First-principles data

Calculations on Ag2FeCuBi2O8 in P-4 with DFT-PBEsol (remark: doubtful) yield a DOS near EF (about ±0.4 eV) of 0.385 states/eV per atom and a spin polarisation of the electronic states near the Fermi level of 19.94 %.
Calculations on Y3ScGa2Se6 in Cm, No. 8 ((100) in-plane biaxial strain of +1.6%) with PET-OMAD-S (machine-learned potential) yield a cell volume per atom of 23.7 Å3/atom.
With WC, we obtain for PdCu in P4/mmm, No. 123 (lattice fixed to that of AuCu) a DOS near EF (about ±0.2 eV) of 0.692 states/eV per atom and an average vF of 4.602 10⁵ m/s.
With vdW-DF-cx, we obtain for Ca2HfTi3Ir4 in C222 (on the lattice of Ca2HfZr3Ir4) a calculated electronic band gap of 0.00 eV.